When ZrPtSn [F-43m] is calculated with PBEsol, the calculated direct band gap is 1.617 eV.
When PtSnO4 [I41md, no. 109] is calculated with TASK, the orientationally averaged effective hole mass (harmonic average) is 2.129 mₑ.
When Si3Te4 [R-3m, no. 166] is calculated with r2SCAN+rVV10 (remark: without LO-TO splitting), the highest phonon wavenumber at q = 0 (without LO–TO splitting) is 324 cm-1.
We ran r²SCAN on AlBAs2 [P-4m2] (+1.6% uniaxial strain along [001]) and found that its strain averaged over the two transverse directions is -0.427 %.
When CuAgMg [P4/nmm, no. 129] is calculated with r2SCAN+SOC, the volume per atom is 15.8 Å³ per atom.
When MnPtBr6 [R-3] is calculated with HISS, the GH is 16.87 GPa, the Young's modulus (Voigt–Reuss–Hill average) is 42.82 GPa, the C11 is 46.79 GPa, the C12 is 14.07 GPa, the C13 is 25.24 GPa and the C33 is 65.73 GPa.
When Ca2SrO3 [P-3m1, no. 164] (at 6 GPa) is calculated with LDA (remark: without LO-TO splitting), the highest phonon wavenumber at q = 0 (without LO–TO splitting) is 534 cm-1.
When AgS2 [Cc, no. 9] is calculated with r²SCAN, the volume per atom is 21.7 Å³ per atom.
When Y3AuZn2 [P-3m1] is calculated with PBEsol+U, the volume per atom is 22.0 Å³ per atom.
We ran PBEsol on Nb4TaC2N3 [P-6m2] (remark: without LO-TO splitting) and found that its highest phonon wavenumber at q = 0 (without LO–TO splitting) is 698 cm-1.
When InLiLaNaCl6 [R3, no. 146] is calculated with MS0, the volume per atom is 28.1 Å³ per atom.
When Al2S3 [C2/m, no. 12] (-3% biaxial strain in the (001) plane) is calculated with MACE-MPA-0+D3(BJ) (machine-learned potential), the elastic strain energy is 16.45 meV atom⁻¹ and the average in-plane normal stress (+ tensile, − compressive) is -4.187 GPa.
We ran r²SCAN on CuNiCo4 [F-43m] and found that its net spin moment is 1.39 μB per atom.
When ZnAuTiMg [F-43m, no. 216] is calculated with MS-PBEl, the near-Fermi-level density of states (DOS, window half-width ≈ 0.2 eV) is 0.476 states/eV per atom and the average Fermi velocity is 4.300 10⁵ m/s.
When RbTlTeSe4 [Cm] is calculated with MACE-MPA-0 (machine-learned potential) (remark: without LO-TO splitting), the highest phonon wavenumber at q = 0 (without LO–TO splitting) is 206 cm-1.
We ran PBEsol on Ca2La4Co3Ni [Cm] and found that its incompressibility is 37 GPa.